Task: estimate the r²SCAN+rVV10 result for an orthorhombic LiNaTe(100) slab (Pnma, #62) (remark: about 0.9 eV more on a face of like energy).
Answer: semi-local DFT electron affinity (EA) 0.20 eV and ionization potential (semilocal DFT) 3.42 eV

Task: estimate the r2SCAN result for a tetragonal TaTiGaO<sub>6</sub>(110) slab (P4<sub>2</sub>nm, #102).
Answer: semi-local DFT electron affinity (EA) 5.33 eV and ionization potential (semilocal DFT) 7.71 eV